Calculated properties

| Formula | Space group | Case | Method | Remark | Result |
|---|---|---|---|---|---|
| monoclinic HfO₂ | - | substitutional Au impurity at the Hf site (Au(Hf)), charge -3, atom: O with 2 Hf at 1.99 to 2.17 Å, 1 Au at 2.01 Å and 2 O at 2.42 to 2.58 Å, 2.0 Å from the defect | PBEsol ΔSCF on r2SCAN geometries | such values missed their lab check | oxygen 1s core-electron binding energy minus its value at the same site in the defect-free lattice -0.58 eV; O 1s core-level shift with respect to the site-averaged pristine bulk value -0.82 eV |
| A15 Nb₃Al | Pm-3n | - | PBEsol | not checked against measurements; the phonons aren't converged; the lattice has imaginary phonons at 295 K in one or more functionals | ρ₀λ figure of merit in the constant-mean-free-path approximation 7.62 ×10⁻¹⁶ Ω m² |
| unsupported monoclinic θ-Al₂O₃(100) film (C2/m, 6 cation layers) | - | indexed on a 11.8 × 2.9 × 5.6 Å cell, 2×1 cell, with 1 × (O added as a peroxide) on each face per 33 Å² cell | r2SCAN+rVV10 | not checked against measurements | diagonal component of the surface stress tensor along the 5.81 Å cell edge (tension positive) -2.38 N/m; transverse surface stress (90° to the 5.81 Å cell axis, tensile > 0) 1.52 N/m; absolute shear surface stress along the 5.81 Å lattice vector 0.00 N/m |
| bare Si(100), with buckled dimers (p(2×2)) | - | N atom (bonded to 2 H and C, and to Si of the surface) of intact adsorbed aniline, coverage 0.85 per nm² | r2SCAN ΔSCF on r2SCAN+rVV10 geometries | - | binding energy Eb of the nitrogen 1s level with respect to the vacuum level of the surface without adsorbates (calibrated to one measured line) 406.58 eV |